Calculated properties

Q: What does PBEsol give for La3AsTe3 [P213]?
A: The mass density is 7.01 g/cm3 and the decomposition energy (negative if stable) is -5 meV atom⁻¹.

Q: What does r2SCAN give for CsNbO6Te [P4_122]?
A: The mass density is 5.40 g/cm3, the decomposition energy (negative if stable) is -75 meV atom⁻¹ and the cohesive energy (E_coh) is 5.02 eV per atom.

Q: What does r2SCAN+U give for Ni5Cr2O8 [Immm]?
A: The mass density is 6.06 g/cm3.

Q: What does r2SCAN+rVV10 give for O31Se16 [C2]?
A: The mass density is 4.23 g/cm3, the decomposition energy (negative if stable) is 19 meV atom⁻¹ and the cohesive energy (E_coh) is 3.53 eV per atom.

Task: estimate the r2SCAN+rVV10 result for CdN10OP6 [C2/m].
Answer: mass density 3.90 g/cm3 and cohesive energy (E_coh) 4.76 eV per atom

Q: What does r2SCAN give for AgB10CdHf4Mg2Na2 [P3m1]?
A: The mass density is 7.22 g/cm3, the decomposition energy (negative if stable) is 56 meV atom⁻¹, the cohesive energy (E_coh) is 5.49 eV per atom and the density of states at the Fermi energy is 0.14 per eV per atom.

Q: What does r2SCAN give for GeHfSi [Cmcm]?
A: The mass density is 9.09 g/cm3, the decomposition energy (negative if stable) is 52 meV atom⁻¹, the cohesive energy (E_coh) is 5.49 eV per atom and the density of states at the Fermi energy is 0.21 per eV per atom.

Task: estimate the r2SCAN result for Sn2P2Se6 [R-3].
Answer: mass density 4.44 g/cm3, decomposition energy (negative if stable) 36 meV atom⁻¹ and cohesive energy (E_coh) 3.10 eV per atom
When Sn2P2Se6 (P21/c) is measured, the density is 5.056 g/cm³ (single crystal, calculated from X-ray cell).